DFT results

Calculations on substitutional H on the O site (next to 1 V) in ZrV₂O₇ (Pa3̄, no. 205) (1 in every 28 substituted) with PBEsol+DMFT yield a maximum dynamically screened moment of a d shell in the paramagnetic state of 0.957 μ_B and a highest instantaneous on-site magnetic moment of the d electrons of 1.654 μ_B.

With BLYP, we obtain for a neutral vacancy on the F sublattice (3-fold site) in Ba₂CuF₆ (Cmce, no. 64) (36-atom simulation cell, with respect to the elemental phases) (remark: doubtful: it includes the strain energy of another functional's geometry) a formation energy E_f of 3.12 eV.

With r2SCAN, we obtain for Ta₆Mo₂W₃Co (Immm, no. 71) an avg. distance from W to its 8 NNs of 2.769 angstrom.

Calculations on neutral antisite Al on the Sb sublattice (site 4 of 4) in ordered In₀.₈₇₅Al₀.₁₂₅Sb (Amm2, no. 38) (32-atom simulation cell, with respect to the elemental phases) with r2SCAN+D3(BJ) yield a formation energy E_f of 2.10 eV.

With r2SCAN, we obtain for a (100)-oriented surface of IrNi (I4₁/amd, no. 141) (d_slab = 5.4 Å) a work function Φ of 5.37 eV.

With revTPSS, we obtain for a free-standing 2D crystal of CuC₂NH₂Br (P1̄, no. 2) (1 monolayer) a conduction band minimum below the vacuum level of 3.49 eV.

With PBEsol, we obtain for Cr₂Ir₃B₅ (Imm2, no. 44) a DOS within ~0.4 eV of EF of 0.494 states/eV per atom.

With r2SCAN+SOC, we obtain for substitutional Nb on the Ti site in Mg₂TiIr₅B₂ (P4/mbm, no. 127) (1 in every 4 substituted) a DOS within ~0.4 eV of EF of 0.190 states/eV per atom.